Simulation summary

Within DFT (r2SCAN), the (11-21) surface of Ti3MoMn6Al2 [P3m1] is found to have a surface energy of 2.10 J/m². Within DFT (r2SCAN), AuBa₅Sb₃ (0001) [P6₃/mcm, #193] is found to have a surface energy of 0.45 J/m². Within DFT (r2SCAN), BiCaNaO₄ (101) [Imma, #74] is found to have a surface energy of 0.77 J/m². VNa₇O₆ (101) [P4₂/nnm, #134] was studied in DFT (r2SCAN) (remark: may be polar), where its surface energy equals 0.51 J/m². GaGe₂As (112) [I-42d, #122] was studied in r²SCAN+rVV10, where its surface energy equals 0.85 J/m². Within DFT-PBEsol, NiCuCa₂N₂ (110) [P4₂/mnm, #136] is found to have a surface energy of 1.51 J/m². Within DFT (r2SCAN), Be₇BO₇N (11-21) [P3m1, #156] (remark: may be polar) is found to have a surface energy of 1.93 J/m². ZnCoMn₂ (221) [P4₂/mnm, #136] was studied in DFT (r2SCAN), where its surface energy equals 1.76 J/m². Ba₃SbI₃ (110) [Pm-3m, #221] was studied in DFT (r2SCAN), where its surface energy equals 0.32 J/m². MnSnP₂O₈ (010) [P2₁/m, #11] was studied in r²SCAN+U, where its surface energy equals 0.57 J/m². Sn₂Sr₃S₇ (201) [Pbam, #55] was studied in r²SCAN+rVV10, where its surface energy equals 0.71 J/m². Within DFT (r2SCAN), AlIrMn (113) [P4/mmm, #123] is found to have a surface energy of 1.81 J/m².